- a-InGaZnO4 at a low density of 5.24 g/cm³, hydroxyl's H at interstitial H (charge +1): r2SCAN meta-GGA (remark: such values missed their lab check, which had only other elements; a learned potential made the glass; some sites aren't minima in HSE06; some sites include a lasting rearrangement of the glass) magnitude of the ²H NQCC C_Q, 31-site average 0.264 MHz, ²H nuclear quadrupole coupling constant C_Q (absolute value, minimum over 31 sites) 0.183 MHz, highest absolute value of C_Q(²H) across 31 sites 0.304 MHz, 1σ width of the distribution of ²H quadrupolar coupling (C_Q) magnitudes over 31 sites 0.033 MHz, avg. absolute ²H QCC (C_Q, 5 sites, attached O bonded to 1 Ga + 1 Zn) 0.245 MHz, size of the quadrupole coupling C_Q of ²H (mean over the 4 sites where its O is bonded to 2 In) 0.252 MHz